Simulation summary

IrTiO$_4$(100) surface in Cmmm, 6.4 Å film by DFT-LDA → DOS within ~0.2 eV of E$_F$ 0.483 states/eV per atom
TlCu$_2$Se$_2$(100) surface in I4/mmm, 5.7 Å film by GGA-PBE → DOS within ~0.2 eV of E$_F$ 0.536 states/eV per atom
Co2NiSi6 in P-3m1, (11-20) surface, 7.5 Å film by GGA-PBEsol → DOS within ~0.2 eV of E$_F$ 0.525 states/eV per atom
Ru3RhCo2Al6 in P2/m, (100) surface, 6.2 Å film by GGA-PBE → DOS within ~0.2 eV of E$_F$ 0.899 states/eV per atom
ZnNiLa in P$\bar{6}$2m by GGA-PBEsol → DOS within ~0.2 eV of E$_F$ 0.713 states/eV per atom
Nb2WMo in Cmm2, (010) surface, 4.6 Å film by GGA-PBE → DOS within ~0.2 eV of E$_F$ 1.253 states/eV per atom
TaSTe in R3m, two-dimensional crystal, 2 layers by r2SCAN+rVV10 → DOS within ~0.2 eV of E$_F$ 0.896 states/eV per atom
Pd$_2$LaSb$_2$(100) surface in P4/nmm, 4.6 Å film by DFT-LDA → DOS within ~0.2 eV of E$_F$ 0.588 states/eV per atom
elemental tin, (110) thin film, about 12 Å thick, with In for the outermost Sn by GGA-PBEsol → DOS within ~0.2 eV of E$_F$ 0.640 states/eV per atom
TaTiGe$_2$Si$_2$ in C2 by GGA-PBEsol → DOS within ~0.2 eV of E$_F$ 0.283 states/eV per atom
TiTaC, (11-20) film, about 9 Å thick by r2SCAN meta-GGA → DOS within ~0.2 eV of E$_F$ 0.697 states/eV per atom
CrSi2-type tantalum digermanide by rSCAN → DOS within ~0.2 eV of E$_F$ 0.353 states/eV per atom
WTiSi2 in P-6m2, (010) surface, 4.5 Å film by DFT-LDA → DOS within ~0.2 eV of E$_F$ 0.975 states/eV per atom
Zr$_2$Hf$_2$CN$_3$(11$\bar{2}$0) surface in R3m, 4.8 Å film by GGA-PBE → DOS within ~0.2 eV of E$_F$ 0.538 states/eV per atom
Ni$_4$MoTi(110) surface in C2/m, 5.0 Å film by GGA-PBEsol → DOS within ~0.2 eV of E$_F$ 1.251 states/eV per atom
CoFe$_3$B$_2$(110) surface in Fmm2, 5.4 Å film by GGA-PBE → DOS within ~0.2 eV of E$_F$ 0.795 states/eV per atom, spin polarization near the Fermi level -43.35 %, maximum local spin moment 2.594 μ_B